DFT results

chalcopyrite copper indium diselenide, (110) surface, 8.1 Å film by r2SCAN meta-GGA → surface energy 0.42 J/m2
PtCu2Al2 (space group C2/m), (001) surface, 4.5 Å film by DFT (PBEsol) (remark: doubtful: it includes the strain energy of another functional's geometry) → surface energy 1.73 J/m2